Simulation summary

1. oxygen vacancy close to the interface between amorphous SiO2 and (-201) β-Ga2O3, 6.1 Å into β-Ga2O3 from interface 2, site bonded to 4 Ga: TASK (remark: one site in one model; shallow levels aren't counted) most stable charge state q with Fermi level at the valence-band maximum of β-Ga2O3 2 e, lowest-formation-energy charge state, E_F at CBM of β-Ga2O3 0.00 e